{"compound": "zinc-doped tetragonal HfO2 (space group P42/nmc) with Zn on 9.38% of its cation sites and compensating vacancies on 4.69% of its O sites", "system": "zero stress, one Hf29Zn3O61 special quasirandom structure (SQS)", "method": "r²SCAN", "remark": "the same calculation in r2SCAN+rVV10 missed its lab check; the tetragonal cell is distorted, and is tetragonal only on average", "tr(ε^S)/3 (static, relative)": 24.6, "minimum principal value of the static relative permittivity tensor at fixed strain": 21.7, "intermediate principal value of the clamped static dielectric tensor": 25.0, "highest principal component of the static clamped-strain permittivity": 27.1}
{"compound": "Pca2₁ Hf0.5Zr0.5O2 with 3.12% Ca on cation sites, compensated by vacancies on 1.56% of O sites", "system": "film orientation (111), +1% biaxial strain, Zr16Hf15CaO63 simulation cell, one quasi-random structure", "method": "LDA", "remark": "not checked against measurements", "tr(ε^S)/3 (static, relative)": 23.9, "clamped out-of-plane dielectric constant of the film (static)": 23.8, "mean high-frequency relative permittivity": 5.26, "ε_11^S (static, a = long axis)": 20.7, "static dielectric tensor component ε_22 at constant strain": 25.7, "static dielectric constant parallel to the polarization axis c at constant strain": 25.4}
{"compound": "tetragonal (P42/nmc) Hf0.5Zr0.5O2 co-doped with Al on 12.5% and Ce on 6.25% of the cation sites, with compensating vacancies on 3.12% of the O sites", "system": "zero stress, one Hf13Zr13Al4Ce2O62 special quasirandom structure (SQS)", "method": "r²SCAN+rVV10", "remark": "this method missed its lab check; the tetragonal cell is distorted, and is tetragonal only on average", "tr(ε^S)/3 (static, relative)": 26.4, "minimum principal value of the static relative permittivity tensor at fixed strain": 21.4, "intermediate principal value of the clamped static dielectric tensor": 27.2, "highest principal component of the static clamped-strain permittivity": 30.5}
{"compound": "tetragonal (P42/nmc) ZrO2 with uncompensated vacancies on 1.56% of the O sites", "system": "clamped to the polar phase's (001) plane at -2% biaxial strain, in its own lowest orientation, Zr32O63 cell", "method": "PBEsol", "remark": "the same calculation in r2SCAN+rVV10 missed its lab check", "tr(ε^S)/3 (static, relative)": 42.2, "ε_⊥ at constant strain (4-fold axis in-plane)": 57.4, "minimum principal value of the static relative permittivity tensor at fixed strain": 19.8, "intermediate principal value of the clamped static dielectric tensor": 49.3, "highest principal component of the static clamped-strain permittivity": 57.4}
{"compound": "lanthanum- and scandium-doped Pca2_1 Hf0.5Zr0.5O2 with the two dopants on 6.25% and 6.25% of the cation sites respectively and 3.12% of the O sites vacant for charge compensation", "system": "zero stress, one Hf14Zr14La2Sc2O62 special quasirandom structure (SQS)", "method": "PBEsol", "remark": "the polar phase is strongly distorted", "tr(ε^S)/3 (static, relative)": 27.4, "ε_11^S (static, a = long axis)": 22.9, "static dielectric tensor component ε_22 at constant strain": 28.3, "static dielectric constant parallel to the polarization axis c at constant strain": 30.9}
{"compound": "Hf0.5Zr0.5O2 in the polar orthorhombic Pca2_1 phase", "system": "film orientation (011), -2% biaxial strain, Hf16Zr16O64 simulation cell, one quasi-random structure", "method": "r²SCAN+rVV10", "remark": "not checked against measurements", "tr(ε^S)/3 (static, relative)": 21.9, "clamped out-of-plane dielectric constant of the film (static)": 23.7, "mean high-frequency relative permittivity": 4.91, "ε_11^S (static, a = long axis)": 18.8, "static dielectric tensor component ε_22 at constant strain": 23.9, "static dielectric constant parallel to the polarization axis c at constant strain": 23.0}
{"compound": "monoclinic P21/c Hf0.5Zr0.5O2 with 3.12% cation-site Mg doping and 1.56% of O sites vacant for charge compensation", "system": "ε_xx = ε_yy = +3% referred to the polar phase's (111) plane, this phase's own lowest-energy orientation, one SQS realization, Zr16Hf15MgO63", "method": "r²SCAN", "remark": "not checked against measurements", "tr(ε^S)/3 (static, relative)": 20.1, "static ε^S_33 in the film frame, long axis at ~55° and twofold axis at ~55° to the film normal, normal within the obtuse monoclinic angle": 20.5, "mean high-frequency relative permittivity": 4.75, "minimum principal value of the static relative permittivity tensor at fixed strain": 16.4, "intermediate principal value of the clamped static dielectric tensor": 21.1, "highest principal component of the static clamped-strain permittivity": 22.8}
{"compound": "polar orthorhombic Pca21 phase of HfO2 in which strontium replaces 6.25% of the cations, filling consecutive cation planes normal to c one at a time, and 3.12% of the oxygen atoms are removed for charge balance", "system": "Hf30Sr2O62 cell at its equilibrium lattice parameters", "method": "PBEsol", "tr(ε^S)/3 (static, relative)": 23.6, "ε_11^S (static, a = long axis)": 21.2, "static dielectric tensor component ε_22 at constant strain": 24.1, "static dielectric constant parallel to the polarization axis c at constant strain": 25.4}